Within r2SCAN, Ga₂TiO₄ (space group P2/m) is found to have an energy of formation of -2.41 eV per atom. Ba₂AlSi₂O₇Cl (space group P4bm) was studied in HSE06, where its net moment equals 0.00 μB per atom. MgV2O5 (space group Cmcm) was studied in r2SCAN, where its shear modulus equals 41 GPa and its Young's modulus equals 110 GPa. Within G0W0 from r²SCAN, Si₅C₂F₁₂ (space group P4̄3m) is found to have a computed least direct gap by G0W0 with spin-orbit coupling of 10.26 eV and a computed excess of the least direct gap over the band gap by G0W0 with spin-orbit coupling of 0.00 eV. PtTiF₇ (space group C2/c) was studied in r²SCAN+rVV10, where its computed band gap equals 1.66 eV. Within r2SCAN, W₃O₅ (space group P2₁) is found to have a computed band gap of 0.00 eV. NaMg2AlS4 (space group I-4) was studied in HSE06, where its computed band gap equals 4.18 eV. Within r2SCAN, V₃Cr₅Ag₂ (space group P4mm) (remark: the magnetic order is undecided) is found to have a net moment of 0.14 μB per atom.